{"compound": "Li3Zn(CO3)(PO4)", "space_group": "P21", "method": "r2SCAN meta-GGA", "Eg (r2SCAN, no SOC) [eV]": 5.22}